Simulation summary

1. RaSe₃ in P4̄2₁m: r²SCAN+rVV10 energy separation between the two highest valence bands 0.00 eV
2. ZrNi₅P₂ in Immm: r²SCAN bulk elastic modulus 206 GPa
3. Li3SbSe4 in I-42m: r²SCAN+rVV10 E above hull 14 meV atom⁻¹, cohesive energy (E_coh) 3.19 eV per atom, D_calc 3.83 g/cm^3, SOC-corrected formation energy -0.876 eV per atom
4. GaPoCl in Pnnm: r²SCAN+rVV10 V_zz at the Cl nucleus 15.7 ×10²¹ V/m², Cl-site field-gradient asymmetry parameter 0.01, magnitude of e²qQ/h at the Cl site 31.0 MHz, highest nuclear quadrupole resonance frequency of chlorine 15.5 MHz
5. C₁₀H₁₁ClN₃O₄P in P1̄: r²SCAN+rVV10 electron occupation of the 2p subshell per carbon atom 2.8, normalized first moment of the occupied C 2p projected density of states about the VBM -5.25 eV, electron occupation of the 1s subshell per hydrogen atom 0.6, normalized first moment of the occupied H 1s projected density of states about the VBM -5.71 eV, electron occupation of the 3p subshell per phosphorus atom 1.2, normalized first moment of the occupied P 3p projected density of states about the VBM -6.47 eV
6. ZnV3O(PO4)3 in P21/m: r²SCAN+U magnetization M 0.10 μB per atom
7. Sr₂Ag₇ in Cmcm: r²SCAN calculated bandgap energy 0.00 eV
8. Rb₂(O₂)F₂ in P2₁/c: r²SCAN V_zz at the Rb nucleus 6.29 ×10²¹ V/m², Rb-site field-gradient asymmetry parameter 0.09, magnitude of e²qQ/h at the Rb site 20.3 MHz, highest nuclear quadrupole resonance frequency of rubidium 10.2 MHz, V_zz at the O nucleus 14.5 ×10²¹ V/m², O-site field-gradient asymmetry parameter 0.05
9. HfVZn₄ in F4̄3m: r²SCAN bulk elastic modulus 121 GPa
10. Ag₆Zn₅Al in Cmmm: r²SCAN elastic shear modulus 27.6 GPa, Young's modulus E 76.4 GPa, Poisson's ratio σ 0.38, D_calc 8.90 g/cm^3, bulk modulus B 109 GPa, Ranganathan–Ostoja-Starzewski anisotropy index 12
11. ErZrSb in I4/mmm: r²SCAN unscreened free-carrier plasma energy ħω_p 3.42 eV, lowest principal unscreened plasma frequency 2.72 eV, lowest plasmon energy ħω_pl 16.31 eV, percentage of solar radiation absorbed by an opaque slab 50 %, visible light transmittance of a 10 nm film 33 %, width of the energy range where the principal components of Re ε differ in sign 0.00 eV
12. Sr₅Zn in P4/mmm: r²SCAN bulk elastic modulus 15 GPa